{"formula": "C-type yttrium oxide", "case": "interstitial Pt (Pt(i)) diffusion, path: the lowest for long-range travel, charge +2", "xc": "PBEsol", "remark": "not checked against measurements", "E_m [eV]": 1.42}
{"formula": "diffusion of the pair of substitutional Cu and a vacancy on Al sites along the Σ5 (210)[001] symmetric tilt grain boundary in L12 Al3Sc", "xc": "r2SCAN", "remark": "not checked against measurements", "energy barrier to migration along [001] [eV]": 0.91, "energy barrier to migration along [1-20] [eV]": 1.58, "lowest-direction migration energy relative to bulk [eV]": -0.24, "migration barrier in the easiest direction minus the bulk's, plus the segregation energy [eV]": -1.75}
{"formula": "tantalum hemicarbide", "sg": "P-3m1, No. 164", "case": "interstitial Os (Os(i)) diffusion", "xc": "r2SCAN", "remark": "not checked against measurements; a lower, disordered structure isn't counted", "migration barrier within the (001) plane [eV]": 2.52, "barrier to long-range 3D migration [eV]": 3.04, "dissolution energy of Os at the rate-limiting saddle point (reference: bulk osmium) [eV]": 9.86}
{"formula": "molybdenum mononitride", "sg": "Pnma, No. 62", "case": "vacancy-mediated Sn diffusion, Mo-site substitution plus Mo vacancy, b < c < a cell convention", "xc": "PBEsol on r2SCAN geometries", "remark": "not checked against measurements; the perfect host can distort, which makes this less sure; a structure wasn't relaxed in its final electronic state; activation energies built on it missed their lab check", "activation energy for migration in the [010] direction [eV]": 3.25, "upper bound on E_m for in-plane migration in (100) [eV]": 3.64, "upper-bound activation energy for migration in three dimensions [eV]": 3.97, "E_saddle,max (solute hops) − E_min (solute–vacancy pair) [eV]": 0.61}
{"formula": "Au", "sg": "Fm-3m", "case": "W migration by the vacancy mechanism, on Au's site, paired with a vacancy of Au", "xc": "RPBE on r2SCAN geometries", "remark": "not checked against measurements", "barrier to long-range 3D migration [eV]": 1.49, "E_saddle,max (solute hops) − E_min (solute–vacancy pair) [eV]": 1.49, "vacancy–solute binding energy, positive for attraction [eV]": 0.08}
{"formula": "zirconium nitride", "sg": "Fm-3m, No. 225", "case": "interstitial Be (Be(i)) diffusion", "xc": "optB86b-vdW on r2SCAN geometries", "remark": "not checked against measurements", "barrier to long-range 3D migration [eV]": 1.30, "dissolution energy of Be at the rate-limiting saddle point (reference: bulk beryllium) [eV]": 5.75}
{"formula": "ScAl", "sg": "Pm-3m, No. 221", "case": "vacancy-mediated Ca diffusion, substitutional on the Sc site, paired with V_Sc", "xc": "RPBE on r2SCAN geometries", "remark": "not checked against measurements; the whole cell distorts, so it may depend on the cell's size; an upper bound; activation energies built on it missed their lab check", "barrier to long-range 3D migration [eV]": 1.53, "E_saddle,max (solute hops) − E_min (solute–vacancy pair) [eV]": 1.10}
{"formula": "nickel monosilicide", "sg": "Pnma, No. 62", "case": "interstitial Sb (Sb(i)) diffusion, b is the shortest and c the longest lattice vector", "xc": "optB86b-vdW on r2SCAN geometries", "remark": "not checked against measurements", "activation energy for migration in the [010] direction [eV]": 1.82, "barrier to long-range 3D migration [eV]": 2.29, "dissolution energy of Sb at the rate-limiting saddle point (reference: bulk antimony) [eV]": 6.38}